Calculated properties

La3Rh9P2 (space group No. 164)
functional: r2SCAN
bulk modulus: 162 GPa

ZnGa (space group No. 123)
functional: r2SCAN
plasma frequency: 12.15 eV
rms Fermi velocity: 16.9 ×10⁵ m/s
resistivity times mean free path: 5.85 ×10⁻¹⁶ Ω m²
lowest plasma frequency: 11.51 eV
highest plasma frequency: 12.45 eV
resistivity times mean free path along best axis: 5.56 ×10⁻¹⁶ Ω m²

BaYCuFeO5 (space group No. 99)
functional: HSE06
calculated band gap: 2.72 eV

K2HgIn2I6 (space group No. 2)
functional: r2SCAN+rVV10
volume: 45.0 Å³ per atom